Calculated properties

- monoclinic Ca₄GeBr₄ (C2/m, monoclinic): r²SCAN + spin-orbit coupling spin-orbit-induced spin splitting in the valence band 0.00 meV, linear spin-splitting coefficient for holes 0.00 eV Å, spin splitting of the conduction band 0.00 meV, conduction-band spin-splitting coefficient α 0.00 eV Å
- monoclinic ordered Rb₀.₅K₀.₅InBr₂ (P2/m, monoclinic): r²SCAN + spin-orbit coupling spin-orbit-induced spin splitting in the valence band 0.00 meV, linear spin-splitting coefficient for holes 0.00 eV Å, spin splitting of the conduction band 0.00 meV, conduction-band spin-splitting coefficient α 0.00 eV Å
- monoclinic C₆H₆NBr (P2₁/m, monoclinic): r²SCAN + spin-orbit coupling spin-orbit-induced spin splitting in the valence band 0.00 meV, linear spin-splitting coefficient for holes 0.00 eV Å, spin splitting of the conduction band 0.00 meV, conduction-band spin-splitting coefficient α 0.00 eV Å
- tetragonal Rb₂SeBr₄ (I4/mmm, tetragonal): r²SCAN + spin-orbit coupling spin-orbit-induced spin splitting in the valence band 0.00 meV, linear spin-splitting coefficient for holes 0.00 eV Å, spin splitting of the conduction band 0.00 meV, conduction-band spin-splitting coefficient α 0.00 eV Å
- B1 RbF: r²SCAN + spin-orbit coupling spin-orbit-induced spin splitting in the valence band 0.00 meV, linear spin-splitting coefficient for holes 0.00 eV Å, spin splitting of the conduction band 0.00 meV, conduction-band spin-splitting coefficient α 0.00 eV Å
- monoclinic PbLiKCl₄ (P2₁/m, monoclinic): r²SCAN + spin-orbit coupling spin-orbit-induced spin splitting in the valence band 0.00 meV, linear spin-splitting coefficient for holes 0.00 eV Å, spin splitting of the conduction band 0.00 meV, conduction-band spin-splitting coefficient α 0.00 eV Å
- orthorhombic In₃RbBr₄ (Cmmm, orthorhombic): r²SCAN + spin-orbit coupling spin-orbit-induced spin splitting in the valence band 0.00 meV, linear spin-splitting coefficient for holes 0.00 eV Å, spin splitting of the conduction band 0.00 meV, conduction-band spin-splitting coefficient α 0.00 eV Å
- RbC2AsO6 (C2/c): r²SCAN + spin-orbit coupling spin-orbit-induced spin splitting in the valence band 0.00 meV, linear spin-splitting coefficient for holes 0.00 eV Å, spin splitting of the conduction band 0.00 meV, conduction-band spin-splitting coefficient α 0.00 eV Å